Simulation summary

ScSnSbTe$_{4}$ [R3m] by rVV10 => ΔE$_{f}$ -0.5 eV atom⁻¹
Ni4Sn5Ge3 [P-43m] by MACE-MPA-0 (machine-learned potential) => v$_{t}$ (polycrystal) 1.927 km/s, Debye characteristic temperature from elastic data 241.8 K
MgCdS2 [R3m] by r²SCAN => a 4.080 Å, lattice parameter c 19.96 Å, crystallographic density D$_{x}$ 3.476 g/cm³, mean nearest-neighbor separation 2.471 Å, minimum distance from Mg to its nearest neighbors 2.442 Å, longest Mg bond length in the first coordination shell 2.469 Å
NbTeS [P2/m] by rSCAN (remark: doubtful: it includes the strain energy of another functional's geometry) => E$_{mix}$ (ref. NbTe$_{2}$ and NbS$_{2}$, both P$\bar{3}$m1) -8.019 meV/atom